compound	space group	system	functional	mean in-plane normal stress in the tension-positive convention [GPa]
Sc₅CoGa₄	#123	ε_biax = -3% in the (001) plane, all other strains zero	PBEsol	-6.867
In4PbGe3Te4	Pm	+2.25% biaxial strain in the (001) plane	HSE06+D3(BJ)	1.479